{"formula": "AgBiOSe", "sg": "#129", "xc": "MACE-MPA-0+D3(BJ) (machine-learned potential)", "lowest optical phonon frequency at Γ (imaginary shown as negative) [cm-1]": 40.63}